Computed values

Task: estimate the PBEsol (partly with r2SCAN force constants) + T-matrix result for the point defect Zn$_\text{i}$ in zincblende GeSi in No. 216 (ordered approximant, zero net defect charge) (remark: not checked against measurements; from a small supercell, whose images affect the defect strongly; the real, disordered material conducts heat much less well).
Answer: resonant phonon-scattering frequency 2.0 THz

Task: estimate the RPBE + defect scattering theory result for interstitial S in Ir in Fm-3m (remark: spin-orbit coupling would change it).
Answer: residual resistivity in the dilute limit 5.01 μΩ cm per at.%

Q: What does B3LYP-D4/C-PCM give for the second transition state in the aqueous oxidation of the Si-Ge bond of Si(OSiH3)3-GeH3 (a cluster model of SiGe under its native oxide) by HO2⁻ (3 further explicit waters, etchant at 1 mol/L, multistep oxidation; at this point: Ge-O forms, Si-Ge breaks, O-O breaks and H transfer)?
A: The Si-Ge distance (bond to the leaving group) is 2.530 Å and the magnitude of the imaginary frequency is 486 cm-1.

Task: estimate the r2SCAN+rVV10 result for Mo(CO)6 adsorbed on a full inhibitor layer of (dimethylamino)trimethylsilane (bound by SiMe3(NMe2) → SiC5H14N* + ½ H2; 2.0 per nm²), less one molecule per cell, on clean Mo(110) (1.54 nm² surface unit cell) (remark: the adsorbed molecule has taken so much charge that it has all but reacted).
Answer: shortest distance from the molecule's C to the surface's Mo 2.13 Å, height of the precursor's Mo above the undisturbed layer's top heavy atom -2.3 Å and net Bader charge of the adsorbed molecule -3.63 e